| formula | symmetry | functional | result |
|---|---|---|---|
| RbCaAs | P4/nmm | r2SCAN+rVV10 | Rb 4p orbital occupancy per atom 6.0; band center ε_4p − E$_{VBM}$ of occupied Rb states -11.57 eV; As 4s orbital occupancy per atom 1.8; band center ε_4s − E$_{VBM}$ of occupied As states -8.60 eV; As 4p orbital occupancy per atom 4.9; band center ε_4p − E$_{VBM}$ of occupied As states -0.49 eV |
| KHgPuSe$_3$ | Cmcm | r2SCAN+rVV10 | K 3p orbital occupancy per atom 6.0; band center ε_3p − E$_{VBM}$ of occupied K states -14.41 eV; Hg 5d orbital occupancy per atom 9.9; band center ε_5d − E$_{VBM}$ of occupied Hg states -7.69 eV; Pu 6d orbital occupancy per atom 2.1; Pu 5f orbital occupancy per atom 5.4 |